Computed values

With DFT (r2SCAN), we obtain for Al2Ga2PAs2Sb (P2) an estimated Vickers hardness (empirical correlation) of 6.598 GPa, a vL (polycrystal) of 5.451 km/s, an aggregate shear-wave velocity VS of 3.170 km/s and an elastic Debye temperature θD of 364.7 K.

With HSE06@PBE, we obtain for a neutral native nitrogen interstitial in Ge3 Hf3 N8 (R3) (28-atom cell) (remark: doubtful) a calculated largest Eg near the Fermi energy of 1.259 eV.

Calculations on As5 Ge1 Te9 (Cm) (far pair) with rVV10 yield a cell length a of 14.63 Å, a cell parameter along the b axis of 12.28 Å, a c-axis length of 10.20 Å and a shortest Ge···Ge pair distance d_min of 6.205 Å.

Calculations on As1 Cs3 I9 Sb1 (P3m1) with DFT (r2SCAN) yield a ΔEf of -1.14 eV per atom.